Simulation summary

Compound, Symmetry, System, Functional, Remark, Result
MgZnO2, P-4m2, "neutral Mg vacancy, 32-atom cell", GW (G0W0 from r2SCAN), -, calculated occupied-unoccupied gap 1.724 eV
Nb3Ni5Sb5, "P1, #1", "Mn incorporated on the Nb sublattice (site 1 of 2), 1 in 6", r2SCAN+rVV10, "doubtful: the moment doesn't fit the electron count, so bands are partly filled on this k-mesh", calculated occupied-unoccupied gap 0.000 eV
CsZnAs, "P6_3/mmc, #194", "neutral antisite Zn on the As sublattice, 24-atom cell", HSE06 hybrid DFT, "doubtful: the moment doesn't fit the electron count, so bands are partly filled on this k-mesh", calculated occupied-unoccupied gap 0.000 eV; total spin magnetic moment of the cell 1.5 μB; maximum site-projected spin moment 0.134 μB
BaSbH, "P1, #1", "Ge incorporated on the Sb sublattice (7-fold site), 1 in 12", GGA-PBEsol, -, calculated occupied-unoccupied gap 0.000 eV
ordered Si0.5Ge0.1875Sn0.3125, "P1, #1", "As incorporated on the Sn sublattice (next to 1 Ge and 3 Si), 1 in 10", r2SCAN+SOC, -, calculated occupied-unoccupied gap 0.000 eV
Na3PuO4, "Fmmm, #69", "Ce incorporated on the Pu sublattice, 1 in 4", HSE06 hybrid DFT, -, calculated occupied-unoccupied gap 1.134 eV; total spin magnetic moment of the cell 8 μB; maximum site-projected spin moment 3.276 μB
SnGe2Si4, Cm, "Sb substituting for Sn (next to 4 Si), 1 in 6", GFN1-xTB (tight binding), -, calculated occupied-unoccupied gap 0.000 eV
Sn2GeS2Se4, -, "Bi incorporated on the Sn sublattice in a sheet, 25% Bi", HSE06 hybrid DFT, "doubtful: the k-mesh, or the interpolation on it, may be too coarse", calculated occupied-unoccupied gap 0.000 eV; total spin magnetic moment of the cell 0.000 μB; maximum site-projected spin moment 0.000 μB